Simulation summary

NaCa3Al5SiO13 (P1, triclinic) / DFT-r2SCAN / net magnetic moment μ: 0.00 μB per atom
Ga16Al16As31P (Fmm2) / r2SCANh / net magnetic moment μ: 0.00 μB per atom
AsIO5 (Cc, monoclinic) / DFT-r2SCAN / net magnetic moment μ: 0.00 μB per atom
chalcopyrite magnesium germanium phosphide / DFT-HSE06 / net magnetic moment μ: 0.00 μB per atom
Mn6Ga2N (Fm-3m, cubic) / DFT-r2SCAN / net magnetic moment μ: 0.00 μB per atom
ZnGa2S4 (P-42m) / DFT-HSE06 / net magnetic moment μ: 0.00 μB per atom
CsBiGeS4 (P21/c, monoclinic) / r2SCAN+rVV10 / net magnetic moment μ: 0.00 μB per atom
Ti3InC2 (P63/mmc, hexagonal) / DFT-r2SCAN / net magnetic moment μ: 0.00 μB per atom
Ag3ZnIn3 (R-3, rhombohedral) / DFT-r2SCAN / net magnetic moment μ: 0.00 μB per atom
Fe7Ge3 (C2/m, monoclinic) / r2SCAN+rVV10 / net magnetic moment μ: 1.82 μB per atom
CaPd7 (Fm-3m) / DFT-r2SCAN / net magnetic moment μ: 0.00 μB per atom
V2CuC (P63/mmc, hexagonal) / DFT-r2SCAN / net magnetic moment μ: 0.00 μB per atom